At the PET-OMat-S (machine-learned potential) level, yttrium aluminum carbide (Y$_6$Al$_2$C) (No. 225) shows a lowest optical phonon at the zone centre (negative if imaginary) of 43.10 cm⁻¹. At the PET-OMAD-S+D3(BJ) (machine-learned potential) level, AuAlClBr3 (P1) shows a lowest optical phonon at the zone centre (negative if imaginary) of 38.60 cm⁻¹. At the r2SCAN level, ordered AlP$_{0.5}$As$_{0.5}$ (No. 187) shows a lowest optical phonon at the zone centre (negative if imaginary) of 169.9 cm⁻¹. At the PBEsol level, intermetallic Ta$_3$W$_3$Mo (No. 160) shows a lowest optical phonon at the zone centre (negative if imaginary) of 124.2 cm⁻¹. At the MACE-MPA-0 (machine-learned potential) level, Y2ScAlO6 (R-3) shows a lowest optical phonon at the zone centre (negative if imaginary) of 114.7 cm⁻¹. At the SevenNet-l3i5 (machine-learned potential) level, MnFeNi2 (R3m) shows a lowest optical phonon at the zone centre (negative if imaginary) of 84.60 cm⁻¹. At the MACE-MPA-0 (machine-learned potential) level, SrMg2Ag2Sn2 (R-3m) shows a lowest optical phonon at the zone centre (negative if imaginary) of 45.33 cm⁻¹. According to PBEsol, SrMg6La5 (Immm) has a lowest optical phonon at the zone centre (negative if imaginary) of 34.61 cm⁻¹.